DFT results

Calculations on La4SiO2 (105) (space group #139) with r²SCAN yield a work function of 2.9 eV.

Calculations on zinc substituting for silicon in KSi2P3 (space group #15) with the study of a defect (r²SCAN, against HSE06's band edges) yield a defect's formation energy in mid-gap, under the growth that favours it of 1.30 eV.

Calculations on TaMg2N3 (space group #71) with a learned potential, on a structure that the potential relaxed and DFT didn't yield a volume by a learned potential, on a structure that it relaxed and DFT didn't of 10.21 Å³ per atom, a formation energy by a learned potential, on a structure that it relaxed and DFT didn't of -1.211 eV per atom and an energy above rivals by a learned potential, on a structure that it relaxed and DFT didn't of 24 meV per atom.

Calculations on MgZnO2 (space group Pmc21) with HSE yield a volume of 12 Å³/atom.

With PBEsol, for its lowest face, we obtain for GaZr3 (space group #221) a surface energy of 1.83 J/m² and a work function of 3.84 eV.

With r²SCAN+rVV10, we obtain for the (114) surface of ScCuIn2 (space group I4/mmm) a work function of 4.3 eV.

Calculations on Cs2AgAl3F12 (space group R-3m) with r²SCAN+rVV10 yield a net magnetic moment of 0.0 μB/atom.

With r²SCAN, we obtain for SnNi6Cr (space group #187) a shear modulus of 75 GPa and a Young's modulus of 197 GPa.

With r²SCAN, we obtain for L21 GaTaFe2 (210) a work function of 4.2 eV.

Calculations on VAg3La2Ca3F18 (space group #6) with r²SCAN (remark: the magnetic order is undecided) yield a largest atomic moment of 1.54 μB, a magnetisation of 0.06 T and a lead of parallel spins over the best other order of 0.0 meV per magnetic atom.

Calculations on NaAg11V12F72 (space group C2/m) with r²SCAN yield a net magnetic moment of 0.0 μB/atom.

Calculations on the (112) surface of TiFeCo4Si2 (space group P4/mmm) with r²SCAN yield a work function of 4.6 eV.

Calculations on the (01-15) surface of Sc3ZnN (space group R-3c) with r²SCAN yield a work function of 3.1 eV.

Calculations on Ba2UO3N (space group Immm) with r²SCAN yield a volume of 19 Å³/atom.

With derived from HSE06, and from the study of doping limits (r²SCAN+rVV10, against HSE06's band edges), we obtain for CdMg2Te3 (space group #9) a span between the two doping limits of 2.31 eV.

Calculations on RhNiLa2 (001) (space group #38) with the study of adsorption in the RPA (on RPBE's orbitals and structures) yield an energy of CO on one atom less that at its best other site, in the RPA of 0.34 eV.